formula	case	functional	remark	result
Ge(111), with one H on each top Ge atom	etch step (*Ge)GeH2Cl + HF(g) → *GeH + GeH2ClF(g) (HF breaking the last Ge-Ge back bond), 1.25 nm² cell	HSE06-D3(BJ)//r2SCAN+rVV10	r2SCAN+rVV10 missed its lab check on barriers	energy barrier from the adsorbed reactants to the transition state 2.07 eV; TS energy relative to isolated reactants 1.79 eV; E(TS) − E(adsorbed products) 1.71 eV
α-cristobalite SiO2(101) at a hydroxyl coverage of 4.9 nm⁻² (one OH per silanol Si)	reaction O-GaMe2* + tBuOH → O-GaMe(OtBu)* + CH4 (co-reactant's ligand exchange; following O-H* + GaMe3 → O-GaMe2* + CH4; the grafted Ga is bonded to one O and one OH of the surface), 1.63 nm² supercell	RPBE//r2SCAN+rVV10	r2SCAN+rVV10 missed its lab check on barriers	E_a (from the adsorbed state) 1.21 eV; TS energy relative to isolated reactants 0.99 eV; E(TS) − E(adsorbed products) 1.40 eV
(110) face of rutile TiO2 without adsorbates	ligand transfer O* + Hhfac → O-H* + hfac*, which hands hfac to a top Ti atom (originally bonded to 5 O), 1.15 nm² surface cell	HSE06-D3(BJ)//r2SCAN+rVV10	not checked against measurements; sensitive to the slab's thickness	intrinsic activation energy (relative to the adsorbed reactant) 0.23 eV; transition state energy with respect to the separated reactants -0.97 eV; E_b,rev 0.35 eV; overall barrier height, max(E_j − E_i) for state j after state i 0.23 eV
hydroxylated α-Al2O3(0001) surface bearing 15.3 bridging OH per nm²	reaction O-H* + Al2Cl6 → O-Al2Cl5* + HCl (first ligand exchange), 1.37 nm² supercell	rev-vdW-DF2//r2SCAN+rVV10	r2SCAN+rVV10 missed its lab check on barriers; a barrierless path may exist; a higher saddle may lie on the way	E_a (from the adsorbed state) 1.12 eV; TS energy relative to isolated reactants -2.00 eV